First-principles data

Calculations on tetragonal (P42/nmc) ZrO2 with Ge on 12.5% of the cation sites (stress-free, one quasi-random Zr28Ge4O64 cell) with PBEsol (remark: not checked against measurements; the tetragonal cell is distorted, and is tetragonal only on average) yield a shortest edge of the pseudocubic cell of 5.030 Å, a middle edge of the pseudocubic cell of 5.049 Å and a longest edge of the pseudocubic cell of 5.218 Å.
Calculations on an O atom (bonded to 2 In and 1 Ga; 3.11 Å from the defect) at interstitial H (charge -1; as a hydroxyl; nearest metals In at 2.5 Å, In at 2.7 Å, Zn at 2.7 Å, In at 2.7 Å and In at 2.9 Å) in amorphous InGaZnO4 of low density (5.53 g/cm³) with HSE06 on r2SCAN geometries (remark: such values missed their lab check; a learned potential made the glass; metals trap two of the electrons, and in HSE06 such forms are almost never as stable as charge +1; includes a lasting rearrangement of the glass) yield a quadrupole coupling C_Q of ¹⁷O of 5.50 MHz.